First-principles data

Within PBE0-D3(BJ)//ωB97X-D3(BJ), the gas-phase ligand exchange between Hf(N(CH3)2)4 and SiHCl3 yielding Hf(N(CH3)2)3(SiCl3) and HN(CH3)2 (remark: not checked against measurements) is found to have a heat of reaction ΔH at 298 K of 33.3 kJ/mol.

Substitutional Ca on the Nb site in niobium diboride (NbB2) in P6/mmm was studied in r2SCAN meta-GGA (remark: not checked against measurements; the ideal crystal is unstable in this method), where its Ca impurity formation energy, referenced to bulk Ca and bulk Nb equals 0.92 eV.

the product complex of the gas-phase abstraction VOCl3 + SiCl3 → VOCl2 + SiCl4 (doublet) was studied in PW6B95-D3(BJ)//ωB97X-D3(BJ) (remark: not checked against measurements), where its 298 K enthalpy referenced to the isolated reactants equals -196.2 kJ/mol.

Within r²SCAN+rVV10//rev-vdW-DF2, HCOOH* → HCOO* + H* on acac-precovered Ir(111) (1.9 acac/nm²) (1.61 nm² cell, acac: acetylacetonate) (remark: the same calculation in rev-vdW-DF2 missed its lab check on clean surfaces' barriers; any barrier to entering the layer is left out) is found to have a transition-state energy referenced to the vapor-phase reactant of -0.54 eV.

Within r²SCAN with HSE06 band edges, Sn on In's site in InAl3As4 in P-43m (an ordered alloy) (remark: this method missed its lab check) is found to have a highest thermodynamically stable charge state of 1 e and a q_min (lowest stable charge state) of 0.00 e.

Within HSE06 ΔSCF on r²SCAN+rVV10 geometries, a Si atom (in SiH3; bonded to 3 H, and to O of the surface) of the adsorbed product of the step O-H* + SiH3(NiPr2) → O-SiH3* + HNiPr2 on GaAs(110) with 1 ML of OH on Ga and 1 ML of H on As (1 ML = one per top-layer atom of that element) (θ = 0.74 nm⁻²) (remark: its lab check passed, but had no case like this; the surface is metastable, as it has a lower form; the product may have lower forms) is found to have a binding energy E_b of the silicon 2p3/2 level with respect to the vacuum level of the surface without adsorbates (calibrated to one measured line) of 105.85 eV.

MgZnO2 (Pmc2₁) with Ce replacing 3.12% of the Zn atoms, a dopant density of 6.6×10²⁰ cm⁻³ (ordered alloy supercell, periodic charge-neutral doping, pristine r2SCAN lattice constants) was studied in r2SCAN meta-GGA (remark: not checked against measurements), where its average relative change in lattice parameter for an unconstrained cell equals 0.409 %, its free-cell lattice strain along a equals 0.344 %, its strain along the b lattice vector with the cell unconstrained equals 0.588 %, its c-axis lattice strain upon cell relaxation equals 0.296 %, its doping-induced linear strain coefficient β (ε = βN) equals 6.19 Å3 and its theoretical ΔE_g from dopant-induced strain only equals -0.040 eV.

nitrogen vacancy near the HfO2/GaN(0001) interface (GaN side of interface 2, the N-face (000-1) of GaN facing HfO2, 0.9 Å in, 3 Ga and 1 Hf neighbours) was studied in TASK (remark: one site in one model; the defect moves or rebonds away from this site; includes a wider rearrangement of the stack; the same calculation in HSE06 missed its lab check), where its +3/-1 CTL relative to the GaN VBM equals 2.55 eV.

germanium-doped AlAs (F-43m) with a dopant concentration of 6.8×10²⁰ atoms/cm³ (3.12% of the aluminum replaced) (without spin-orbit coupling, periodic arrangement of neutral dopant atoms, undoped bulk r2SCAN cell dimensions) was studied in r2SCAN meta-GGA (remark: not checked against measurements), where its mean energy of the minority-spin Ge s level in the conduction band (above the valence band edge) equals 1.90 eV, its bottom of the minority-spin Ge s level in the conduction band (above the valence band edge) equals 1.64 eV, its top of the minority-spin Ge s level in the conduction band (above the valence band edge) equals 1.99 eV, its filling of the minority-spin Ge s level in the conduction band equals 14 % and its share on Ge of the minority-spin Ge s level in the conduction band equals 29 %.

Within r2SCAN meta-GGA, N on C's site next to S on C's site in 4H-SiC in P63mc (in its lowest form at each charge) (remark: the pair may not be bound; not checked against measurements) is found to have a minimum eigenvalue of the elastic dipole tensor P(q = +2), electron chemical potential at the VBM (positive for a defect that expands the host) of 5.3 eV, a middle eigenvalue of the elastic dipole tensor, charge state +2, E_F at the valence band maximum (positive for lattice expansion) of 13.5 eV and a P_1 in the +2 charge state for E_F = E_v (elastic dipole principal values ordered P_1 ≥ P_2 ≥ P_3, positive for dilatation of the crystal) of 15.4 eV.

Within ωB97M-V/SMD//B3LYP-D4, the reaction of SiH(SiH3)F-SiH3 with H2O2/HF in water (Si-Si bond oxidation, silicon cluster model) (3 additional explicit water molecules, 1 M preassociated etchant, stepwise oxidation) (remark: this method missed its lab check) is found to have a gas-phase electronic contribution to the activation free energy at 25 °C of 59.9 kJ/mol, a continuum solvation contribution to ΔG‡ at 25 °C of -31.4 kJ/mol, a zero-point component ΔE_ZPE of the Gibbs activation energy at 25 °C of 0.9 kJ/mol, a thermal enthalpy component of the free energy barrier at 25 °C of 0.3 kJ/mol and a ΔG‡ − ΔH‡ at 25 °C (entropic term, −TΔS‡) of 51.3 kJ/mol.

Within RPBE//rev-vdW-DF2, the reaction TaCl5* → TaCl4* + Cl* on Al-terminated Al3Ta(110) precovered with 17.2 Al per nm² (1.4 nm² cell) (remark: an adsorbed state may be short-lived; no saddle was found on the path; the reactant is unbound in this method, so this means little) is found to have an energy barrier of the proposed pathway from the adsorbed reactant of 0.40 eV.